Relaxed structures from a DFT study of a Si dangling bond (backed by two Si and one O) near the interface of HfO2 on Si(001)

They can include metastable forms and reference structures, such as a clean host or a free molecule. Learned potentials proposed many of the starting structures, and made any amorphous part.

A reaction's end (FH5Hf39O91Si104), relaxed in r2SCAN:
240
Lattice="10.8885 0 0 0 10.8885 0 -0.3885 -0.5417 31.6355" pbc="T T T"
O 6.601 9.668 0.124
O 1.395 9.333 0.208
O 1.209 4.151 0.309
Si 0.187 10.434 0.439
Si 7.668 8.416 0.451
Si 2.376 3.023 0.591
Si -0.004 5.204 0.634
Si 5.522 10.842 0.574
Si 5.813 4.945 0.69
Si 7.476 3.188 0.776
Si 2.413 8.255 0.904
Si 1.21 1.3 1.735
Si 9.367 9.465 1.769
Si 3.982 4.083 1.93
Si 9.32 4.063 1.942
Si 6.673 6.787 1.878
Si 3.991 9.601 1.934
Si 6.638 1.4 2.019
Si 1.102 6.751 2.054
Si 2.562 0.044 3.236
Si 8.087 -0.013 3.207
Si 10.724 2.625 3.182
Si 5.3 8.146 3.247
Si 2.599 5.434 3.29
Si 8.041 5.495 3.306
Si 10.624 8.154 3.297
Si 5.228 2.698 3.357
Si 9.395 1.326 4.617
Si 1.208 4.02 4.564
Si 6.641 4.099 4.624
Si 3.926 6.816 4.636
Si 1.18 9.533 4.575
Si 6.69 9.515 4.569
Si 3.883 1.342 4.683
Si 9.358 6.806 4.709
Si 5.305 -0.036 5.949
Si 8.013 2.705 5.949
Si 10.735 -0.02 5.983
Si 2.534 2.713 6.004
Si 5.281 5.448 5.991
Si 10.762 5.403 5.956
Si 2.539 8.17 5.954
Si 7.99 8.179 6.004
Si 1.187 1.345 7.345
Si 6.649 1.34 7.32
Si 3.915 4.077 7.347
Si 9.381 4.061 7.306
Si 1.21 6.781 7.332
Si 6.638 6.813 7.343
Si 3.927 9.508 7.306
Si 9.368 9.519 7.354
Si 8.025 5.439 8.647
Si 2.572 -0.016 8.657
Si 8 -0.013 8.707
Si 5.286 2.699 8.686
Si 10.722 2.713 8.686
Si 2.565 5.434 8.717
Si 10.724 8.139 8.692
Si 5.262 8.151 8.687
Si 3.901 1.334 10.039
Si 9.371 1.362 10.046
Si 6.67 4.092 10.003
Si 1.227 9.51 10.016
Si 1.19 4.057 10.065
Si 3.941 6.789 10.071
Si 9.365 6.767 10.052
Si 6.613 9.505 10.053
Si -0.119 0.001 11.361
Si 5.239 -0.023 11.408
Si 2.552 2.687 11.42
Si 8.026 2.761 11.372
Si 5.314 5.407 11.402
Si 10.73 5.421 11.431
Si 7.954 8.099 11.387
Si 2.571 8.162 11.396
Si 6.591 1.44 12.65
Si 9.365 9.504 12.606
Si 3.946 4.043 12.748
Si 1.25 6.78 12.749
Si 1.202 1.334 12.815
Si 9.373 4.07 12.816
Si 6.632 6.737 12.829
Si 3.893 9.496 12.811
Si 7.998 0.057 13.823
Si 10.697 8.157 13.976
Si 2.654 5.423 14.116
Si 2.553 -0.021 14.208
Si -0.12 2.736 14.188
Si 5.28 2.705 14.153
Si 8.004 5.376 14.226
Si 5.227 8.093 14.161
Si 6.695 9.602 15.161
Si 9.244 1.332 15.318
Si 9.481 6.77 15.425
Si 1.133 9.427 15.44
Si 1.319 4.098 15.533
Si 3.97 1.311 15.578
Si 6.604 4.027 15.626
Si 3.93 6.735 15.657
Si 8.124 8.345 16.436
Si 10.34 -0.278 16.554
Si 0.349 5.873 16.731
Si 1.989 7.628 16.675
Si 5.56 -0.011 16.753
Si 7.685 2.295 16.81
Si 2.919 2.968 16.902
Si 5.145 5.207 17.11
O 9.196 9.49 17.199
O 6.638 1.108 17.349
O 6.986 7.644 17.323
O 4.032 4.027 17.584
O 10.601 0.438 18.017
H 8.386 2.841 17.997
O 5.003 9.883 17.955
H 2.157 8.063 18.08
O -0.004 5.425 18.244
O 2.36 2.324 18.298
O 5.735 5.762 18.538
Hf 5.97 8.003 19.018
Hf 9.241 10.225 19.291
O 7.72 8.986 19.387
Hf 0.998 1.399 19.457
O 1.666 10.289 19.53
O 3.901 7.876 19.566
Hf 3.666 9.985 19.686
O 8.098 0.898 19.844
O 10.587 2.846 19.788
O 8.571 6.154 19.832
O 4.33 1.048 19.912
O 5.973 3.012 19.981
Hf 10.109 4.864 19.973
Hf 3.954 3.155 20.211
O 10.116 8.737 20.3
Hf 6.821 4.954 20.408
O 2.487 4.544 20.488
O 8.498 3.775 20.635
O 5.485 9.709 20.592
Hf 6.256 0.861 20.716
O 6.51 7.136 20.731
O 10.492 0.377 20.767
O 2.104 1.972 21.071
O 4.818 5.043 21.057
Hf 3.338 6.601 21.124
Hf 8.374 7.85 21.149
Hf 9.208 2.004 21.361
O 0.352 5.287 21.543
Hf 0.859 9.573 21.462
O 1.526 7.643 21.576
O 2.953 10.065 21.619
O 7.618 9.911 21.854
O 7.287 1.929 22.118
O 4.119 2.842 22.258
Hf 1.647 3.814 22.274
O 4.414 7.657 22.312
O 9.15 6.365 22.4
O -0.234 2.842 22.545
O 6.908 4.975 22.45
O 5.237 0.439 22.612
Hf 3.191 0.872 22.728
Hf 5.692 9.1 22.724
O 3.046 5.416 22.929
O 10.198 8.746 22.863
Hf 0.166 6.77 23.002
O 1.08 -0.237 23.236
Hf 5.059 4.511 23.234
O 7.421 7.978 23.218
O 9.251 0.769 23.316
O 2.027 2.27 23.669
Hf 8.615 9.781 23.687
Hf 6.689 1.493 23.996
Hf 7.84 6.014 23.977
Hf 0.204 1.482 24.064
O 0.864 5.021 24.067
O 1.653 7.703 24.341
O 6.259 3.352 24.401
O 6.667 10.361 24.416
O 3.271 -0.221 24.479
O 5.715 6.027 24.48
O 4.945 8.645 24.71
O 9.963 6.638 24.843
Hf 2.613 5.94 24.924
O 3.689 4.19 25.049
O 8.577 4.447 25.147
Hf 1.636 9.574 25.217
O 5.052 1.46 25.495
O 7.966 1.452 25.63
O 0.219 2.844 25.559
O 8.884 9.584 25.668
O 0.653 0.37 25.761
Hf 10.492 4.769 25.786
O 7.661 7.044 25.797
Hf 4.802 10.366 25.834
Hf 5.697 7.327 26.042
O 3.681 6.848 26.436
Hf 4.172 3.017 26.543
Hf 9.419 7.766 26.533
Hf 7.611 3.225 26.591
O 1.391 5.615 26.56
O 0.342 8.702 26.713
O 3.074 9.468 26.697
O 5.834 4.136 26.886
O 6.272 9.266 26.969
Hf 7.977 -0.131 27.233
Hf 0.348 1.777 27.35
O 9.544 3.281 27.299
O 2.377 2.394 27.377
O 9.872 5.937 27.555
O 4.485 0.352 27.864
O 9.792 0.393 27.885
O 7.089 1.689 27.896
O 3.538 4.697 27.95
Hf 2.443 6.565 28.036
O 6.127 6.787 28.041
O 8.867 8.792 28.211
O 1.369 0.161 28.584
Hf 3.093 9.913 28.643
O 7.622 4.352 28.738
Hf -0.092 9.639 28.705
Hf 5.577 4.942 28.8
O 4.7 2.838 28.873
O 1.735 8.356 28.9
O 0.407 3.108 28.963
Hf 9.595 4.538 28.957
O 7.073 -0.424 29.134
Hf 6.526 8.511 29.129
Hf 2.424 3.399 29.16
Hf 5.672 1.116 29.256
F 4.02 6.54 29.354
O 4.625 8.921 29.388
O 1.575 5.349 29.515
H 1.799 5.785 30.377
O 7.499 7.406 30.549
O 10.222 10.125 30.544
O 2.636 2.246 30.759
O 5.255 4.757 30.753
O 4.746 0.293 30.89
O 9.836 5.098 30.857
H 3.451 6.932 30.878
H 7.329 2.225 30.961
O 2.712 6.68 31.457

A reaction's end (FH5Hf39O91Si104), relaxed in r2SCAN:
240
Lattice="10.8885 0 0 0 10.8885 0 -0.3885 -0.5417 31.6355" pbc="T T T"
O 6.566 9.62 -0.002
O 1.39 9.413 0.175
O 1.235 4.179 0.292
Si 7.72 8.463 0.427
Si 0.211 10.562 0.428
Si 5.478 10.793 0.483
Si 2.44 3.092 0.562
Si 5.89 5.002 0.717
Si -0.004 5.188 0.65
Si 7.508 3.206 0.757
Si 2.433 8.303 0.767
Si 1.286 1.357 1.729
Si 9.4 9.535 1.743
Si 6.624 1.386 1.917
Si 4.03 4.136 1.92
Si 6.752 6.833 1.887
Si 4.009 9.573 1.897
Si 9.346 4.049 1.965
Si 1.157 6.777 1.964
Si 8.082 0.02 3.168
Si 2.605 0.051 3.208
Si 10.771 2.636 3.187
Si 5.336 8.158 3.234
Si 10.677 8.183 3.232
Si 5.263 2.703 3.308
Si 2.627 5.473 3.26
Si 8.091 5.512 3.311
Si 1.241 4.055 4.547
Si 6.713 9.543 4.55
Si 1.209 9.552 4.546
Si 9.412 1.338 4.591
Si 6.669 4.104 4.595
Si 3.954 6.835 4.621
Si 3.923 1.356 4.653
Si 9.421 6.837 4.677
Si 5.333 -0.014 5.937
Si 8.041 2.722 5.93
Si 10.798 5.428 5.944
Si 2.565 8.191 5.935
Si 10.75 -0.014 5.956
Si 2.565 2.728 5.973
Si 5.303 5.45 5.966
Si 8.025 8.196 5.97
Si 1.206 1.36 7.312
Si 6.678 1.357 7.307
Si 3.939 4.085 7.33
Si 9.406 4.081 7.286
Si 1.241 6.801 7.322
Si 6.666 6.823 7.308
Si 3.949 9.527 7.289
Si 9.39 9.529 7.338
Si 2.586 -0.001 8.636
Si 8.043 5.451 8.628
Si 8.021 -0.003 8.692
Si 5.306 2.71 8.673
Si 10.743 2.724 8.664
Si 2.588 5.442 8.703
Si 10.744 8.149 8.679
Si 5.286 8.159 8.661
Si 3.916 1.344 10.023
Si 9.391 1.374 10.029
Si 1.207 4.066 10.049
Si 6.688 4.104 9.988
Si 9.381 6.777 10.037
Si 1.242 9.524 10.001
Si 6.629 9.513 10.036
Si 3.963 6.8 10.053
Si -0.107 0.01 11.349
Si 5.249 -0.019 11.393
Si 2.565 2.694 11.408
Si 8.039 2.767 11.357
Si 5.329 5.414 11.389
Si 10.742 5.426 11.417
Si 7.967 8.105 11.373
Si 2.584 8.168 11.378
Si 6.6 1.445 12.636
Si 9.374 9.512 12.595
Si 3.958 4.05 12.736
Si 1.26 6.786 12.736
Si 1.213 1.34 12.805
Si 9.383 4.074 12.805
Si 6.643 6.743 12.819
Si 3.901 9.501 12.799
Si 8.001 0.057 13.815
Si 10.702 8.159 13.965
Si 5.285 2.706 14.143
Si 2.66 5.425 14.105
Si 5.231 8.094 14.149
Si 2.556 -0.019 14.2
Si -0.114 2.737 14.178
Si 8.009 5.378 14.216
Si 6.693 9.604 15.154
Si 9.248 1.332 15.309
Si 9.481 6.774 15.417
Si 1.133 9.429 15.435
Si 1.322 4.101 15.523
Si 3.973 1.313 15.571
Si 6.607 4.028 15.618
Si 3.933 6.735 15.648
Si 8.114 8.343 16.433
Si 10.332 -0.283 16.553
Si 0.348 5.873 16.724
Si 1.991 7.628 16.666
Si 5.556 -0.014 16.753
Si 7.687 2.294 16.801
Si 2.914 2.964 16.898
Si 5.145 5.205 17.106
O 9.184 9.487 17.192
O 6.642 1.106 17.335
O 6.975 7.648 17.32
O 4.03 4.024 17.572
O 10.584 0.432 18.014
H 8.386 2.837 17.992
O 4.995 9.885 17.955
H 2.164 8.065 18.069
O -0.011 5.416 18.231
O 2.354 2.319 18.293
O 5.734 5.757 18.533
Hf 5.962 7.992 19.028
Hf 9.222 10.222 19.291
O 7.705 8.98 19.395
Hf 0.986 1.389 19.457
O 1.654 10.281 19.525
O 3.89 7.866 19.566
Hf 3.654 9.978 19.69
O 10.565 2.831 19.779
O 8.562 6.144 19.825
O 8.076 0.887 19.862
O 4.318 1.038 19.924
O 5.959 3.003 20.004
Hf 10.097 4.85 19.961
Hf 3.933 3.147 20.201
O 10.105 8.728 20.278
Hf 6.81 4.944 20.426
O 2.464 4.532 20.479
O 8.487 3.768 20.644
O 5.465 9.696 20.604
O 6.505 7.123 20.74
O 10.473 0.365 20.772
Hf 6.238 0.855 20.754
O 4.796 5.04 21.04
O 2.074 1.946 21.068
Hf 3.314 6.59 21.123
Hf 8.377 7.836 21.153
Hf 9.192 1.998 21.367
O 0.332 5.263 21.532
Hf 0.839 9.56 21.463
O 1.502 7.628 21.572
O 2.929 10.055 21.622
O 7.585 9.903 21.871
O 7.285 1.928 22.147
O 4.045 2.853 22.238
Hf 1.64 3.788 22.276
O 4.395 7.646 22.311
O 9.115 6.33 22.394
O 6.879 4.951 22.471
O 5.229 0.441 22.63
O -0.244 2.809 22.554
Hf 3.186 0.852 22.733
Hf 5.676 9.085 22.734
O 10.147 8.715 22.815
O 3.022 5.404 22.927
Hf 0.136 6.745 22.99
Hf 5.014 4.505 23.218
O 7.4 7.96 23.231
O 1.035 -0.284 23.26
O 9.196 0.763 23.37
O 2.016 2.233 23.673
Hf 8.601 9.747 23.692
O 0.84 5.013 24.04
Hf 7.808 6.003 24
Hf 0.187 1.455 24.085
Hf 6.769 1.484 24.056
O 1.606 7.694 24.345
O 6.063 3.268 24.37
O 6.646 10.348 24.445
O 3.264 -0.278 24.473
O 5.684 5.989 24.5
O 4.944 8.573 24.731
O 9.898 6.64 24.813
Hf 2.601 5.947 24.937
O 3.648 4.188 25.097
O 8.525 4.402 25.166
Hf 1.621 9.546 25.252
O 5.079 1.362 25.52
O 0.225 2.814 25.554
O 7.988 1.505 25.721
Hf 10.48 4.754 25.739
O 8.871 9.591 25.663
O 0.686 0.359 25.79
O 7.607 7.019 25.837
Hf 4.787 10.283 25.838
Hf 5.633 7.249 26.095
Hf 4.309 2.947 26.453
O 1.378 5.599 26.516
O 3.624 6.796 26.491
Hf 9.38 7.741 26.549
O 3.056 9.449 26.733
Hf 7.732 3.288 26.788
O 0.318 8.659 26.76
O 5.867 4.182 26.875
O 6.185 9.199 27.027
Hf 7.988 -0.128 27.256
O 9.703 3.317 27.343
Hf 0.412 1.75 27.386
O 2.443 2.646 27.371
O 9.841 5.918 27.435
O 4.452 0.363 27.885
O 9.784 0.409 27.887
O 7.056 1.717 27.955
Hf 2.253 6.601 28.093
O 6.066 6.752 28.14
O 8.747 8.887 28.15
O 1.371 0.141 28.561
O 7.778 4.343 28.706
O 3.61 5.263 28.696
Hf 3.082 9.902 28.696
O 4.684 2.957 28.761
Hf -0.141 9.591 28.778
Hf 5.794 4.886 28.853
Hf 10.001 4.581 28.984
O 1.706 8.41 28.96
O 6.941 -0.398 29.148
O 0.453 2.932 29.101
Hf 6.431 8.53 29.142
Hf 5.602 1.17 29.243
Hf 2.426 3.591 29.169
O 1.117 5.321 29.16
O 4.488 8.645 29.341
O 10.189 7.633 29.781
H 9.241 7.536 30.099
H -0.115 7.212 30.421
O 7.667 7.494 30.523
O 10.24 -0.521 30.568
O 2.753 2.409 30.741
O 4.594 0.154 30.77
O 5.426 4.881 30.793
H 7.35 2.303 30.928
O 9.756 5.069 30.916
F 2.711 6.972 31.165

A reaction's end (FH5Hf39O91Si104), relaxed in r2SCAN:
240
Lattice="10.8885 0 0 0 10.8885 0 -0.3885 -0.5417 31.6355" pbc="T T T"
O 6.563 9.595 0.019
O 1.368 9.421 0.23
O 1.122 3.98 0.322
Si 7.682 8.377 0.397
Si 0.15 10.511 0.43
Si 2.392 2.946 0.531
Si 5.515 10.788 0.526
Si 0.001 5.121 0.653
Si 7.572 3.149 0.772
Si 5.951 4.914 0.762
Si 2.449 8.368 0.803
Si 9.371 9.445 1.723
Si 1.24 1.283 1.76
Si 4.042 4.003 1.874
Si 1.226 6.715 1.911
Si 6.751 6.78 1.914
Si 6.668 1.351 1.958
Si 9.358 4.032 2.011
Si 4.033 9.586 1.952
Si 2.588 0.016 3.246
Si 8.105 -0.049 3.179
Si 10.772 2.597 3.213
Si 2.67 5.393 3.22
Si 10.708 8.111 3.19
Si 5.272 2.644 3.328
Si 8.087 5.473 3.348
Si 5.337 8.114 3.253
Si 1.264 4.017 4.543
Si 1.206 9.486 4.548
Si 9.419 1.285 4.604
Si 6.667 4.055 4.616
Si 3.956 6.769 4.615
Si 6.723 9.495 4.563
Si 3.927 1.313 4.677
Si 9.449 6.799 4.675
Si 5.338 -0.064 5.949
Si 8.045 2.671 5.939
Si -0.072 5.385 5.944
Si 2.568 8.129 5.932
Si 10.761 -0.064 5.962
Si 2.578 2.698 5.985
Si 5.31 5.409 5.979
Si 8.049 8.156 5.972
Si 1.217 1.32 7.311
Si 6.679 1.315 7.317
Si 9.418 4.038 7.281
Si 3.946 4.052 7.346
Si 1.247 6.758 7.331
Si 6.682 6.785 7.308
Si 3.953 9.474 7.287
Si 9.398 9.493 7.349
Si 2.597 -0.042 8.634
Si 8.058 5.412 8.626
Si 8.028 -0.038 8.7
Si 5.314 2.674 8.681
Si 10.753 2.686 8.663
Si 2.595 5.409 8.715
Si 5.298 8.12 8.661
Si 10.753 8.114 8.685
Si 3.921 1.308 10.024
Si 9.398 1.344 10.031
Si 6.698 4.073 9.99
Si 9.388 6.743 10.038
Si 1.25 9.493 10.003
Si 6.634 9.48 10.039
Si 1.212 4.032 10.053
Si 3.972 6.769 10.057
Si -0.098 -0.017 11.349
Si 5.256 -0.047 11.395
Si 2.573 2.662 11.408
Si 8.049 2.74 11.36
Si -0.139 5.397 11.419
Si 5.339 5.386 11.39
Si 2.595 8.143 11.38
Si 7.975 8.075 11.373
Si 6.606 1.421 12.636
Si 9.38 9.488 12.592
Si 3.964 4.024 12.734
Si 1.266 6.764 12.733
Si 1.219 1.315 12.806
Si 9.389 4.051 12.807
Si 6.65 6.719 12.819
Si 3.908 9.479 12.803
Si 8.008 0.035 13.812
Si 10.711 8.143 13.963
Si 5.293 2.688 14.143
Si 2.667 5.405 14.099
Si 5.241 8.074 14.15
Si 2.565 -0.038 14.203
Si -0.106 2.716 14.176
Si 8.016 5.359 14.217
Si 6.698 9.589 15.155
Si 9.252 1.315 15.303
Si 9.484 6.763 15.411
Si 1.138 9.415 15.437
Si 1.326 4.087 15.517
Si 3.977 1.302 15.572
Si 6.611 4.016 15.619
Si 3.936 6.719 15.642
Si 8.123 8.334 16.435
Si 10.337 10.595 16.553
Si 5.563 -0.02 16.749
Si 0.35 5.864 16.712
Si 1.996 7.612 16.662
Si 7.696 2.283 16.796
Si 2.918 2.959 16.893
Si 5.147 5.198 17.104
O 9.191 9.477 17.197
O 6.651 1.095 17.334
O 6.986 7.643 17.327
O 4.033 4.016 17.576
O 10.58 0.436 18.011
H 8.401 2.825 17.983
O 4.999 9.885 17.955
H 2.167 8.039 18.068
O -0.018 5.42 18.22
O 2.346 2.325 18.287
O 5.728 5.763 18.529
Hf 5.955 8.01 19.017
Hf 9.213 10.24 19.289
O 7.691 9.005 19.393
Hf 0.975 1.406 19.451
O 1.647 10.297 19.527
O 3.886 7.889 19.562
Hf 3.651 10.001 19.69
O 10.556 2.85 19.769
O 8.555 6.17 19.826
O 8.069 0.907 19.858
O 4.31 1.062 19.913
O 5.95 3.023 20.002
Hf 10.086 4.872 19.95
Hf 3.922 3.173 20.187
O 10.09 8.751 20.288
Hf 6.801 4.969 20.418
O 2.453 4.559 20.466
O 8.477 3.789 20.63
O 5.457 9.726 20.608
Hf 6.23 0.889 20.747
O 6.492 7.146 20.732
O 10.465 0.387 20.77
O 4.787 5.065 21.03
O 2.066 1.974 21.057
Hf 3.309 6.617 21.116
Hf 8.357 7.863 21.156
Hf 9.183 2.023 21.356
O 0.317 5.294 21.521
Hf 0.833 9.585 21.459
O 1.492 7.654 21.561
O 2.927 10.082 21.622
O 7.579 9.93 21.876
O 7.283 1.955 22.142
O 4.038 2.883 22.226
Hf 1.628 3.819 22.262
O 4.387 7.67 22.31
O 9.102 6.366 22.398
O -0.255 2.838 22.539
O 6.87 4.986 22.462
O 5.224 0.484 22.623
Hf 3.182 0.89 22.722
Hf 5.66 9.121 22.734
O 10.142 8.753 22.832
O 3.011 5.426 22.915
Hf 0.125 6.776 22.982
Hf 5.007 4.532 23.209
O 7.382 7.99 23.233
O 1.036 -0.251 23.253
O 9.185 0.792 23.381
O 2.007 2.27 23.66
Hf 8.585 9.777 23.699
O 0.823 5.047 24.029
Hf 7.792 6.033 24.001
Hf 0.179 1.49 24.071
Hf 6.759 1.52 24.051
O 6.069 3.304 24.35
O 1.605 7.726 24.319
O 6.622 10.386 24.441
O 3.274 -0.229 24.464
O 5.676 6.018 24.499
O 4.93 8.615 24.726
O 9.889 6.668 24.814
Hf 2.591 5.977 24.913
O 3.646 4.219 25.095
O 8.502 4.441 25.181
Hf 1.62 9.588 25.214
O 5.063 1.416 25.547
O 0.21 2.868 25.524
O 7.958 1.526 25.738
Hf 10.46 4.804 25.74
O 8.824 9.629 25.683
O 0.695 0.412 25.774
O 7.599 7.054 25.837
Hf 4.79 10.327 25.839
Hf 5.62 7.289 26.084
Hf 4.264 2.99 26.481
O 1.361 5.635 26.495
O 3.603 6.847 26.452
Hf 9.372 7.782 26.543
O 0.309 8.723 26.685
O 3.049 9.483 26.715
Hf 7.723 3.303 26.798
O 5.857 4.181 26.903
O 6.198 9.231 27.022
Hf 7.971 -0.1 27.277
Hf 0.431 1.836 27.348
O 9.703 3.384 27.326
O 2.428 2.691 27.382
O 9.846 5.997 27.477
O 4.445 0.377 27.906
O 9.781 0.49 27.857
O 7.066 1.733 27.991
Hf 2.241 6.611 28.055
O 6.028 6.769 28.118
O 8.856 8.886 28.203
O 1.381 0.214 28.507
O 3.616 5.261 28.591
O 7.766 4.365 28.712
Hf -0.117 9.719 28.676
Hf 3.062 9.915 28.669
O 4.682 2.968 28.846
Hf 5.792 4.908 28.856
O 1.615 8.447 28.916
Hf 9.988 4.621 28.998
O 0.43 2.977 29.095
O 6.952 -0.411 29.152
O 1.096 5.376 29.152
Hf 6.407 8.52 29.167
Hf 5.602 1.172 29.269
Hf 2.397 3.585 29.271
O 4.453 8.659 29.319
O 7.502 7.371 30.495
O 10.222 10.219 30.53
O 2.596 2.15 30.68
O 4.66 0.169 30.819
O 5.383 4.882 30.84
O 9.759 5.035 30.931
H 7.429 2.242 30.95
H 3.81 5.034 30.964
H 2.36 5.607 30.984
O 2.853 4.783 31.095
F 2.799 7.279 31.098

A reaction's end (FH5Hf39O91Si104), relaxed in r2SCAN:
240
Lattice="10.8885 0 0 0 10.8885 0 -0.3885 -0.5417 31.6355" pbc="T T T"
O 1.339 9.366 0.195
O 6.71 9.775 0.191
O 1.191 4.159 0.299
Si 7.747 8.474 0.42
Si 0.181 10.512 0.412
Si 5.368 10.682 0.474
Si 2.401 3.076 0.553
Si 7.452 3.196 0.731
Si 10.857 5.191 0.67
Si 2.338 8.174 0.692
Si 5.847 4.987 0.834
Si 1.25 1.327 1.704
Si 9.388 9.522 1.76
Si 6.481 1.393 1.854
Si 9.296 4.033 1.946
Si 6.769 6.839 1.914
Si 3.928 9.433 1.857
Si 3.957 4.125 1.954
Si 1.091 6.755 2.022
Si 7.998 0.023 3.107
Si 2.572 -0.008 3.164
Si 10.728 2.611 3.162
Si 5.299 8.117 3.239
Si 5.208 2.7 3.323
Si 2.574 5.465 3.296
Si 8.068 5.487 3.328
Si 10.633 8.178 3.268
Si 1.19 4.025 4.549
Si 6.666 9.537 4.528
Si 3.873 1.312 4.63
Si 9.344 1.321 4.554
Si 6.633 4.089 4.606
Si 3.921 6.814 4.641
Si 1.18 9.539 4.553
Si 9.383 6.821 4.697
Si 5.295 -0.029 5.929
Si 10.697 -0.021 5.934
Si 8.007 2.705 5.928
Si 2.535 8.181 5.944
Si 2.522 2.694 5.96
Si 5.268 5.431 5.979
Si 10.764 5.411 5.953
Si 7.976 8.189 5.962
Si 1.156 1.344 7.303
Si 6.642 1.342 7.301
Si 3.899 4.057 7.323
Si 9.369 4.067 7.287
Si 1.211 6.786 7.324
Si 6.627 6.817 7.31
Si 3.918 9.518 7.292
Si 9.351 9.517 7.326
Si 2.547 -0.009 8.629
Si 8.011 5.446 8.625
Si 7.99 -0.014 8.687
Si 5.275 2.696 8.669
Si 10.71 2.715 8.663
Si 2.559 5.426 8.699
Si 10.711 8.141 8.671
Si 5.253 8.152 8.665
Si 3.882 1.335 10.018
Si 9.36 1.364 10.025
Si 1.178 4.058 10.048
Si 6.656 4.097 9.982
Si 9.352 6.77 10.034
Si 1.211 9.514 9.996
Si 6.601 9.506 10.036
Si 3.932 6.789 10.051
Si -0.132 0.005 11.345
Si 5.22 -0.023 11.389
Si 2.54 2.689 11.405
Si 8.013 2.764 11.352
Si 5.304 5.41 11.386
Si 10.717 5.423 11.414
Si 7.942 8.101 11.372
Si 2.556 8.163 11.374
Si 6.574 1.444 12.63
Si 9.352 9.508 12.592
Si 3.933 4.048 12.732
Si 1.235 6.785 12.733
Si 1.19 1.335 12.801
Si 9.36 4.072 12.8
Si 6.619 6.741 12.816
Si 3.875 9.497 12.796
Si 7.982 0.061 13.806
Si 10.683 8.161 13.966
Si 5.266 2.71 14.139
Si 2.642 5.43 14.1
Si 5.211 8.095 14.148
Si 2.535 -0.02 14.2
Si -0.132 2.737 14.173
Si 7.991 5.38 14.211
Si 6.677 9.608 15.146
Si 9.232 1.332 15.302
Si 9.461 6.776 15.415
Si 1.113 9.43 15.438
Si 1.306 4.106 15.516
Si 3.956 1.317 15.567
Si 6.59 4.034 15.612
Si 3.915 6.737 15.648
Si 8.098 8.349 16.428
Si 10.31 -0.282 16.555
Si 5.549 -0.002 16.743
Si 0.329 5.875 16.72
Si 1.973 7.628 16.667
Si 7.678 2.304 16.792
Si 2.904 2.978 16.888
Si 5.14 5.215 17.107
O 9.163 9.492 17.192
O 6.63 1.119 17.331
O 6.951 7.651 17.305
O 4.027 4.026 17.581
O 4.996 9.9 17.947
O 10.559 0.437 18.015
H 8.378 2.847 17.982
H 2.144 8.056 18.073
O -0.025 5.418 18.227
O 2.335 2.346 18.285
O 5.731 5.764 18.534
Hf 5.969 8.005 19.026
Hf 9.201 10.235 19.304
Hf 0.971 1.402 19.443
O 7.711 8.969 19.378
O 1.659 10.305 19.507
O 3.902 7.907 19.551
Hf 3.664 10.009 19.678
O 10.542 2.837 19.762
O 8.557 6.142 19.824
O 8.058 0.906 19.877
O 4.292 1.081 19.905
O 5.95 3.023 20.016
Hf 10.096 4.854 19.962
Hf 3.905 3.193 20.151
O 10.107 8.744 20.279
O 2.461 4.582 20.444
Hf 6.821 4.967 20.439
O 5.487 9.752 20.596
Hf 6.211 0.949 20.742
O 8.483 3.775 20.653
O 10.467 0.38 20.768
O 6.511 7.142 20.75
O 2.053 1.982 21.048
O 4.798 5.083 21.021
Hf 3.306 6.636 21.102
Hf 8.387 7.847 21.168
Hf 9.193 2.01 21.373
Hf 0.839 9.583 21.448
O 0.342 5.272 21.527
O 1.498 7.65 21.536
O 2.929 10.069 21.601
O 7.668 9.841 21.847
O 7.294 1.948 22.177
O 3.992 2.928 22.192
Hf 1.672 3.82 22.27
O 4.411 7.668 22.302
O 9.132 6.33 22.401
O -0.23 2.84 22.538
O 6.884 4.928 22.492
O 5.227 0.496 22.598
Hf 3.187 0.873 22.699
Hf 5.715 9.099 22.708
O 10.185 8.724 22.832
O 2.994 5.486 22.887
Hf 0.155 6.756 22.974
O 1.045 -0.224 23.227
Hf 4.971 4.586 23.167
O 7.419 7.94 23.249
O 9.212 0.778 23.389
O 2.046 2.262 23.674
Hf 8.624 9.753 23.702
Hf 7.843 5.988 24.026
Hf 0.199 1.509 24.068
Hf 6.768 1.466 24.081
O 0.856 5.044 24.056
O 1.619 7.745 24.297
O 6.683 10.341 24.329
O 3.3 -0.26 24.425
O 5.808 3.19 24.361
O 5.759 5.962 24.53
O 4.98 8.568 24.724
O 9.933 6.636 24.829
O 3.621 4.297 24.967
Hf 2.581 6.046 24.95
Hf 1.611 9.605 25.199
O 8.537 4.386 25.259
O 0.268 2.88 25.541
O 5.164 1.247 25.576
O 8.802 9.579 25.697
O 0.71 0.431 25.759
O 7.964 1.497 25.755
Hf 10.544 4.818 25.783
O 7.674 7.012 25.858
Hf 4.729 10.223 25.879
Hf 4.399 2.991 26.149
Hf 5.71 7.267 26.098
O 3.703 6.82 26.456
O 1.439 5.699 26.572
Hf 9.443 7.762 26.564
O 0.323 8.761 26.645
O 2.969 9.559 26.718
Hf 7.868 3.196 26.89
O 5.932 4.013 26.933
O 6.199 9.162 27.018
Hf 7.981 -0.251 27.349
Hf 0.482 1.806 27.345
O 2.668 2.674 27.303
O 9.821 3.38 27.395
O 9.924 5.987 27.533
O 9.803 0.514 27.828
O 4.487 0.299 27.953
O 7.133 1.588 28.072
O 6.171 6.638 28.144
Hf 2.553 6.753 28.186
O 8.954 8.902 28.198
O 1.423 0.252 28.507
O 3.785 5.214 28.641
Hf -0.094 9.742 28.689
O 7.841 4.243 28.778
O 4.112 8.247 28.758
Hf 3.063 9.941 28.772
Hf 5.909 4.74 28.86
O 0.644 2.985 29.048
Hf 10.239 4.644 29.03
O 1.543 8.499 28.963
O 4.859 2.904 29.139
Hf 2.634 3.559 29.127
O 1.323 5.37 29.223
O 6.881 10.257 29.195
Hf 5.667 1.044 29.306
Hf 6.166 8.315 29.277
O 7.609 7.515 30.515
O 10.236 10.284 30.531
O 4.421 -0.293 30.592
H 1.842 6.144 30.649
O 2.753 2.374 30.759
F 5.063 7.375 30.808
H 7.321 2.323 30.904
O 5.286 5.018 30.889
O 9.821 5.131 30.905
H 5.063 6.038 30.906
O 2.509 6.745 31.059
